IrNaTe₂ in P6₃/mmc was studied in MACE-MPA-0+D3(BJ) (machine-learned potential), where its E_f equals -0.42 eV/atom.